Simulation summary

Compound, Symmetry, System, Theory, Remark, Result
Ru₂NiSnSi₂, P4/mmm, at the lattice parameters of Ru₂NiGeSi₂, hybrid DFT (HSE06), "doubtful: a control may not isolate what it is meant to, or may not be quite as described", bulk modulus K 320 GPa
Zr₃ReAl₃Si₂, P6̄2m, +3% strain applied along the [0001] axis, DFT-PBEsol, -, computed band-gap energy 0.00 eV